WReO6, sheet by DFT-PBE (remark: doubtful) -> work function φ 6.53 eV
TaMoTe4, sheet by DFT-PBE -> work function φ 4.96 eV
HfZrSn2Se8, ultrathin sheet, uniaxial strain εxx = -2.4%, x ∥ shortest lattice vector by optB88-vdW -> work function φ 6.00 eV
Hf2VSe6, sheet, -1% biaxial strain in its plane by DFT-PBE -> work function φ 5.44 eV